Computed values

## CdMg₆O₈Zn [C2/m]
DFT (PBE) results
lattice constant a: 20.20 Å
unit cell dimension b: 3.056 Å
c-axis lattice parameter: 5.306 Å
theoretical density: 4.597 g/cm^3
average nearest-neighbor distance: 2.132 Å
∠(a, c) of the conventional cell: 95.21 °

## MoS₃TeW [P3m1], +1.6% biaxial strain in the (0001) plane
PBE+D3(BJ) results
lattice constant a: 3.284 Å
c-axis lattice parameter: 24.95 Å
theoretical density: 7.175 g/cm^3
average nearest-neighbor distance: 2.473 Å
shortest S–neighbor distance in the first coordination shell: 2.411 Å
first-shell S bond distance (max.): 2.437 Å

## CoRu₅ [P3̄m1], -3% biaxial strain in the (0001) plane
DFT (PBE) results
lattice constant a: 2.623 Å
c-axis lattice parameter: 25.69 Å
theoretical density: 12.24 g/cm^3
average nearest-neighbor distance: 2.593 Å
shortest Co–neighbor distance in the first coordination shell: 2.563 Å
first-shell Co bond distance (max.): 2.623 Å

## Cs₂I₆PbSn [P4/m], at 4 GPa
DFT-LDA results
lattice constant a: 7.961 Å
c-axis lattice parameter: 6.050 Å
theoretical density: 5.860 g/cm^3
average nearest-neighbor distance: 3.081 Å
shortest I–neighbor distance in the first coordination shell: 2.920 Å
first-shell I bond distance (max.): 3.025 Å

## Ni4GeSi3 [R3]
DFT (PBEsol) results
lattice constant a: 6.363 Å
c-axis lattice parameter: 7.900 Å
theoretical density: 7.044 g/cm^3
average nearest-neighbor distance: 2.360 Å
shortest Si–neighbor distance in the first coordination shell: 2.342 Å
first-shell Si bond distance (max.): 2.825 Å

## WMoTe4, sheet
DFT (PBEsol) results
lattice constant a: 3.412 Å
unit cell dimension b: 6.258 Å
average nearest-neighbor distance: 2.720 Å
thickness excluding van der Waals radii: 4.132 Å

## cubic CsPbBr3 [Pm-3m]
DFT (PBEsol) results
lattice constant a: 5.866 Å
theoretical density: 4.769 g/cm^3
average nearest-neighbor distance: 3.176 Å
shortest Pb–neighbor distance in the first coordination shell: 2.933 Å
first-shell Pb bond distance (max.): 2.933 Å
observed: a = 5.874 Å (perovskite, high-temperature form); CsPbBr3 (orthorhombic, Pnma): density 4.87 g/cm³ (300 K)

## trigonal tellurium, +1% biaxial strain in the (0001) plane
PBE+D3(BJ) results
lattice constant a: 4.353 Å
c-axis lattice parameter: 5.929 Å
theoretical density: 6.533 g/cm^3
average nearest-neighbor distance: 2.912 Å
shortest Te–neighbor distance in the first coordination shell: 2.912 Å
first-shell Te bond distance (max.): 2.912 Å
observed: unstrained Te (hexagonal, P3121): a = 4.457, c = 5.927 Å; unstrained Te (hexagonal-rhombohedral, metallic, P3121): density 6.24 g/cm³

## ordered SnS₀.₅Se₁.₅ [P3m1], at 4.5 GPa
PBE+D3(BJ) results
lattice constant a: 3.736 Å
c-axis lattice parameter: 11.10 Å
theoretical density: 6.269 g/cm^3
average nearest-neighbor distance: 2.653 Å
shortest Sn–neighbor distance in the first coordination shell: 2.594 Å
first-shell Sn bond distance (max.): 2.688 Å

## Mn4Si3Sb5 [P-4m2]
DFT (PBE) results
lattice constant a: 3.739 Å
c-axis lattice parameter: 15.21 Å

## ordered Ge₁.₅Si₁.₅N₄ [P6̄], +0.8% biaxial strain in the (11-20) plane
DFT (PBE) results
lattice constant a: 7.952 Å
c-axis lattice parameter: 3.050 Å
theoretical density: 4.148 g/cm^3
average nearest-neighbor distance: 1.787 Å
shortest Ge–neighbor distance in the first coordination shell: 1.851 Å
first-shell Ge bond distance (max.): 1.884 Å

## N₃Ta₅W [Cm], -2% biaxial strain in the (100) plane
r2SCAN meta-GGA results
lattice constant a: 5.352 Å
unit cell dimension b: 8.926 Å
c-axis lattice parameter: 4.838 Å
theoretical density: 16.25 g/cm^3
average nearest-neighbor distance: 2.108 Å
shortest N–neighbor distance in the first coordination shell: 2.087 Å

## AlSbZr₆ [P6̄m2], at 7.5 GPa
r2SCAN meta-GGA results
lattice constant a: 6.107 Å
c-axis lattice parameter: 5.033 Å
theoretical density: 7.112 g/cm^3
average nearest-neighbor distance: 3.016 Å
average Zr-site bond length (12 nearest neighbors): 3.066 Å

## Ta2Mo4CN5 [P3m1]
r2SCAN meta-GGA results
lattice constant a: 2.889 Å
c-axis lattice parameter: 17.23 Å
theoretical density: 11.04 g/cm^3
average nearest-neighbor distance: 2.186 Å

## CN₂V₂W [Amm2], +3% biaxial strain in the (001) plane
DFT (PBEsol) results
lattice constant a: 2.796 Å
unit cell dimension b: 2.882 Å
c-axis lattice parameter: 14.17 Å
theoretical density: 9.476 g/cm^3
average nearest-neighbor distance: 2.105 Å
shortest V–neighbor distance in the first coordination shell: 2.082 Å

## PbGa2O4 [Cc]
DFT (PBE) results
lattice constant a: 5.342 Å
unit cell dimension b: 9.530 Å
c-axis lattice parameter: 8.725 Å
theoretical density: 6.141 g/cm^3
average nearest-neighbor distance: 1.926 Å
∠(a, c) of the conventional cell: 90.01 °

## BaO₆SrZr₂ [P4/mmm]
r2SCAN meta-GGA results
lattice constant a: 5.910 Å
c-axis lattice parameter: 4.177 Å
theoretical density: 5.729 g/cm^3
average nearest-neighbor distance: 2.261 Å
shortest Ba–neighbor distance in the first coordination shell: 2.955 Å
first-shell Ba bond distance (max.): 2.971 Å

## LiPdSi₂ [Cmcm]
DFT (PBE) results
lattice constant a: 3.656 Å
unit cell dimension b: 18.88 Å
c-axis lattice parameter: 3.761 Å
theoretical density: 4.337 g/cm^3
average nearest-neighbor distance: 2.517 Å

## NbNi₃ [I4/mmm], at 6 GPa
DFT (PBEsol) results
lattice constant a: 3.561 Å
c-axis lattice parameter: 7.325 Å
theoretical density: 9.614 g/cm^3
average nearest-neighbor distance: 2.518 Å
average Nb-site bond length (12 nearest neighbors): 2.542 Å
observed: NbNi3 (D022, I4/mmm) at ambient pressure: a = 3.62, c = 7.41 Å

## InGaAs2 [Pm]
DFT (PBEsol) results
lattice constant a: 9.900 Å
unit cell dimension b: 4.138 Å
c-axis lattice parameter: 9.924 Å
theoretical density: 5.470 g/cm^3
average nearest-neighbor distance: 2.507 Å
∠(a, c) of the conventional cell: 92.82 °

## AgP₂Ta [R3̄m], at 2.5 GPa
DFT (PBEsol) results
lattice constant a: 3.110 Å
c-axis lattice parameter: 23.11 Å
theoretical density: 9.023 g/cm^3
average nearest-neighbor distance: 2.572 Å
shortest P–neighbor distance in the first coordination shell: 2.509 Å
first-shell P bond distance (max.): 3.110 Å

## PtSe₈SnV₂ [P3m1], -1% biaxial strain in the (0001) plane
rev-vdW-DF2 results
lattice constant a: 3.611 Å
c-axis lattice parameter: 23.25 Å
theoretical density: 6.625 g/cm^3
average nearest-neighbor distance: 2.565 Å
shortest Se–neighbor distance in the first coordination shell: 2.500 Å
first-shell Se bond distance (max.): 2.683 Å

## HgS₂Sc₂Te₂ [R3m]
PBE+D3(BJ) results
lattice constant a: 4.113 Å
c-axis lattice parameter: 40.49 Å
theoretical density: 5.121 g/cm^3
average nearest-neighbor distance: 2.623 Å

## NdO₆PbTaZn [F4̄3m], at 20 GPa
DFT (PBE) results
lattice constant a: 7.790 Å
theoretical density: 9.746 g/cm^3
average nearest-neighbor distance: 2.103 Å
shortest O–neighbor distance in the first coordination shell: 1.937 Å
first-shell O bond distance (max.): 1.958 Å
change in cell volume: -9.922 %

## B₆Fe₈Pr₃ [Fmmm]
DFT (PBE) results
lattice constant a: 5.135 Å
unit cell dimension b: 9.475 Å
c-axis lattice parameter: 16.84 Å

## C₂SiZr [P6₃mc]
DFT (PBEsol) results
lattice constant a: 3.356 Å
c-axis lattice parameter: 10.83 Å
theoretical density: 4.507 g/cm^3
average nearest-neighbor distance: 1.951 Å

## NiPdPt₂ [Pmmm]
DFT (PBE) results
lattice constant a: 2.748 Å
unit cell dimension b: 3.807 Å
c-axis lattice parameter: 5.535 Å
theoretical density: 15.92 g/cm^3
average nearest-neighbor distance: 2.686 Å
shortest Pd–neighbor distance in the first coordination shell: 2.748 Å

## GeNiPt₃Si₃ [Pm], at 8 GPa
DFT (PBEsol) results
lattice constant a: 5.391 Å
unit cell dimension b: 3.528 Å
c-axis lattice parameter: 5.864 Å
theoretical density: 11.92 g/cm^3
average nearest-neighbor distance: 2.357 Å
shortest Pt–neighbor distance in the first coordination shell: 2.327 Å

## CGeSe₄ [C2/m], at 6 GPa
DFT (PBEsol) results
lattice constant a: 10.07 Å
unit cell dimension b: 6.073 Å
c-axis lattice parameter: 7.929 Å
theoretical density: 5.503 g/cm^3
average nearest-neighbor distance: 2.033 Å
shortest Se–neighbor distance in the first coordination shell: 1.830 Å

## AsBiF₁₂Li₂ [P1̄]
DFT (PBE) results
lattice constant a: 5.351 Å
unit cell dimension b: 5.526 Å
c-axis lattice parameter: 9.271 Å
theoretical density: 3.830 g/cm^3
average nearest-neighbor distance: 1.912 Å
shortest As–neighbor distance in the first coordination shell: 1.767 Å

## GeN₄Si₂ [P2₁/m], -1% biaxial strain in the (001) plane
DFT (PBEsol) results
lattice constant a: 7.688 Å
unit cell dimension b: 2.946 Å
c-axis lattice parameter: 7.833 Å
theoretical density: 3.965 g/cm^3
average nearest-neighbor distance: 1.749 Å
shortest Si–neighbor distance in the first coordination shell: 1.731 Å

## AlAs₃Ni₄ [P6̄m2]
DFT (PBEsol) results
lattice constant a: 3.611 Å
c-axis lattice parameter: 9.748 Å
theoretical density: 7.340 g/cm^3
average nearest-neighbor distance: 2.388 Å
shortest Ni–neighbor distance in the first coordination shell: 2.359 Å
first-shell Ni bond distance (max.): 2.474 Å